First-principles data

| Compound | Symmetry | Case | Functional | Surface energy [J/m²] |
|---|---|---|---|---|
| Sc3ZrO | R3m | (10-17) surface | DFT-r2SCAN | 1.4 |